First-principles data

LDA run on Nb1 Ni2 [No. 227] finished: density of states within about 0.2 eV of the Fermi level = 1.671 states/eV per atom
HSEsol run on Ge3 La2 Rh4 Zn1 [No. 115] finished: density of states within about 0.2 eV of the Fermi level = 0.540 states/eV per atom